DFT results

## triclinic ordered AgAlSeTe0.5S0.5 (space group P1, no. 1), P = 2 GPa
GGA-PBEsol results
εs: 10

## InGa2AlO6 (space group R-3), +0.75% biaxial strain in the (0001) plane
GGA-PBEsol results
εs: 14

## monoclinic Ba2Hf3S8 (space group C2/m, no. 12)
r²SCAN results
εs: 18

## rhombohedral Cs2KInCl6 (space group R-3, no. 148)
r²SCAN results
εs: 7

## ZnAl2SeS3 (space group Cm)
GGA-PBEsol results
εs: 8

## pyrite-type GeN2
r²SCAN results
εs: 15

## monoclinic ZnC4H4S4 (space group C2, no. 5)
GGA-PBEsol results
εs: 5

## monoclinic gallium niobate (space group C2/m, no. 12), (001) in-plane biaxial strain of -1.5%
r²SCAN results
εs: 14